crystal  symmetry  case  method  remark  result
Fe-Co-Ni compound Fe5Co2Ni  I4/mmm  neutral cobalt vacancy defect, 32-atom supercell  r2SCAN  -  density of electronic states g(E) within roughly 0.4 eV on either side of the Fermi level 0.589 states/eV per atom; spin polarization near the Fermi level -53.44 %; total spin magnetic moment of the cell 72.6 μ_B; highest spin moment of any atom 2.995 μ_B
Ti2As (titanium arsenide)  P31m  neutral arsenic vacancy defect (site 2 of 2), 54-atom supercell  r2SCAN+D3(BJ)  -  density of electronic states g(E) within roughly 0.4 eV on either side of the Fermi level 0.769 states/eV per atom
SrRuFeGe2  I-4m2  -  PBEsol  -  density of electronic states g(E) within roughly 0.4 eV on either side of the Fermi level 0.746 states/eV per atom; spin polarization near the Fermi level -46.84 %; highest spin moment of any atom 1.714 μ_B
AgSbTe2  P-3m1  neutral Ag vacancy (site 1 of 2), 36-atom cell  PBEsol  -  density of electronic states g(E) within roughly 0.4 eV on either side of the Fermi level 0.505 states/eV per atom
Zr4TiC5 (zirconium titanium carbide)  C2/m  scandium at the zirconium position (site 1 of 2), site fraction 1/12  r2SCAN+SOC  -  density of electronic states g(E) within roughly 0.4 eV on either side of the Fermi level 0.167 states/eV per atom
Ba-Pd-Ga compound BaPd3Ga4  P4/mmm  -  BLYP  -  density of electronic states g(E) within roughly 0.4 eV on either side of the Fermi level 0.495 states/eV per atom
gupeiite (triiron silicide)  -  zirconium at the iron position (next to 4 Fe and 4 Si), site fraction 1/24  HSE06  -  density of electronic states g(E) within roughly 0.4 eV on either side of the Fermi level 0.321 states/eV per atom; spin polarization near the Fermi level -19.78 %; total spin magnetic moment of the cell 58.15 μ_B; highest spin moment of any atom 3.190 μ_B
Fe-Co compound Fe4Co3  I4/mmm  -  PBEsol  -  density of electronic states g(E) within roughly 0.4 eV on either side of the Fermi level 0.791 states/eV per atom; spin polarization near the Fermi level -53.29 %; highest spin moment of any atom 2.743 μ_B
Sr2Ir4InGe3 (strontium iridium indium germanide)  P-4m2  neutral iridium vacancy defect (site 1 of 3), 30-atom supercell  BEEF-vdW  -  density of electronic states g(E) within roughly 0.4 eV on either side of the Fermi level 0.482 states/eV per atom
CrB-type niobium monoboride  Cmcm  -  r2SCAN  -  density of electronic states g(E) within roughly 0.4 eV on either side of the Fermi level 0.233 states/eV per atom
Ni-Au compound NiAu7  Fm-3m  -  PBEsol  doubtful  density of electronic states g(E) within roughly 0.4 eV on either side of the Fermi level 0.491 states/eV per atom
Mg-Cu-Ga compound Mg4CuGa  C2/c  -  r2SCAN+SOC  -  density of electronic states g(E) within roughly 0.4 eV on either side of the Fermi level 0.350 states/eV per atom